Simulation summary

- Ca₂CdSbBr₃ (P4/mmm): SevenNet-0 (machine-learned potential) (remark: doubtful: the cell and its end members may not have kept one structure) energy of mixing from Ca3SbBr3 and Cd3SbBr3 in the Pm-3m structure -30.07 meV/atom